Within DFT (r2SCAN), Ba8SrIn2 in Imm2, no. 44 is found to have a plasma energy ħω_p of 0.77 eV, an rms band velocity at the Fermi level of 1.31 ×10⁵ m/s, a ρλ of 117 ×10⁻¹⁶ Ω m², a lowest plasma frequency ωp of 0.64 eV, an ωp,max of 0.83 eV and a ρλ along the most favorable axis of 96.7 ×10⁻¹⁶ Ω m².
Ca2AcPaSb4 in P2/m was studied in r2SCAN+rVV10, where its mean Ca Bader volume equals 15.5 Å3, its mean Ac Bader volume equals 27.0 Å3, its mean Pa Bader volume equals 24.3 Å3 and its mean Sb Bader volume equals 45.9 Å3.
AgMgHg2F8 in P-1, no. 2 was studied in DFT (r2SCAN), where its energy offset ΔE to the next same-spin valence band equals 0.43 eV.
Within DFT (r2SCAN), FePt5P in P4/mmm, no. 123 is found to have a net magnetization of 0.0 μB per atom.